First-principles data

| Compound | Space group | System | Functional | Remark | Result | measured |
|---|---|---|---|---|---|---|
| PtCoSi2 | Pmn21, #31 | (100) surface plane, 10.3 Å film | PW91 | - | density of states within about 0.2 eV of the Fermi level 0.379 states/eV per atom | - |
| Pb6S5Se | C2/m, #12 | (010) surface plane, 6.3 Å film | DFT-PBEsol | doubtful: the k-mesh, or the interpolation on it, may be too coarse | work function 4.2 eV | - |
| Mo2BiAgO8 | I-4, #82 | neutral interstitial copper (Cu(i)), 24-atom cell | DFT-PBEsol | - | largest shift of a host atom 0.123 Å | - |
| NbTa2N3 | P-6, #174 | hafnium dopant on a niobium site (Hf(Nb)), 1 in 6 | PET-OMat-S (machine-learned potential) | - | substitution energy -1.4 eV | - |
| NbZr3N4 | Pm-3m, #221 | - | SevenNet-0 (machine-learned potential) | - | energy of formation -1.5 eV/atom | - |
| MgCdCl4 | C2/m | sheet, 1 layer | DFT-r2SCAN | - | computed smallest direct gap 4.951 eV | - |
| CsSbF6 | R-3 | (11-20) surface, 11.3 Å film | DFT-r2SCAN | - | mean distance to the nearest neighbour 2.045 Å; distance between the film's outermost nuclei 10.82 Å; shortest distance between two atoms 1.888 Å | - |
| TaP2 | I4/mmm, #139 | neutral interstitial boron (B(i)), 27-atom cell | DFT-PBEsol | - | density of states within about 0.4 eV of the Fermi level 0.378 states/eV per atom | - |
| WGeSi | Cmcm, #63 | - | DFT-PBE | - | bulk modulus 195 GPa | - |
| Si3CGe2 | Cm, #8 | arsenic dopant on a carbon site (As(C)) (site 2 of 2), 1 in 6 | DFT-PBEsol | - | substitution energy -0.8 eV | - |
| AuK3Si3Ge | Pmn21, #31 | - | WC | - | computed band gap 0.8 eV | - |
| Cu3Co | Pm-3m, #221 | - | PW91 | - | density of states within about 0.2 eV of the Fermi level 1.005 states/eV per atom; mean Fermi velocity 2.302 10⁵ m/s; spin polarisation near the Fermi level -69.30 %; largest spin moment on one atom 1.323 μB | - |
| AlInSb2 | P3m1, #156 | (11-20) surface plane, 8.9 Å film | rSCAN | - | computed band gap 1.3 eV | - |
| Cd2Zn3S3Se2 | R3m | (11-20) surface, 8.0 Å film | DFT (LDA) | - | electron affinity 4.2 eV | - |
| AuAgF4 | I4/mcm, #140 | - | DFT (LDA) | - | computed widest gap near the Fermi level 0.584 eV; computed gap between filled and empty levels 0.579 eV | - |
| periclase (MgO) | - | neutral oxygen monovacancy (V(O)), 32-atom cell, Mg-rich | DFT-r2SCAN | doubtful: it includes the strain energy of another functional's geometry | defect formation energy 1.4 eV | - |
| wurtzite AlN | - | - | r2SCAN+D3(BJ) | - | computed band gap 4.9 eV | band gap 6.0 eV (hexagonal) |
| wurtzite CdO | - | neutral oxygen self-interstitial (O(i)), under -1% of biaxial strain in the (0001) plane, 36-atom cell, Cd-rich | AM05 | doubtful: it includes the strain energy of another functional's geometry | defect formation energy 3.4 eV | - |
| Fe | Fm-3m | (001) surface, 13.6 Å film | EAM (force field) | - | surface energy 1.6 J/m2 | Fe (δ, Im-3m): mean surface energy 2.08 J/m² (solid at melting point) |
| GaSb | - | (110) film, about 9 Å thick | DFT-PBE | - | lattice constant a 4.394 Å; lattice constant b 6.214 Å; mean distance to the nearest neighbour 2.678 Å; height between the outermost atoms 7.172 Å | - |
| YScO3 | P3m1 | (11-20) surface, 3.5 Å film | DFT-PBE | - | mean distance to the nearest neighbour 2.019 Å; distance between the film's outermost nuclei 2.459 Å; shortest distance between two atoms 1.947 Å | - |
| Ru | - | slab model of the (0001) surface, about 9 Å thick | PBEsol+SOC | - | work function 5.1 eV | - |
| HfTe2 | P-3m1, #164 | neutral interstitial fluorine (F(i)), 27-atom cell, Hf-rich | DFT-r2SCAN | doubtful: it includes the strain energy of another functional's geometry | defect formation energy -2.1 eV | - |
| cubic Li3Sb | - | (110) surface plane, 4.6 Å film | DFT-PBE | - | computed band gap 0.5 eV | bulk Li3Sb (β, Fm-3m): band gap 1.25 eV |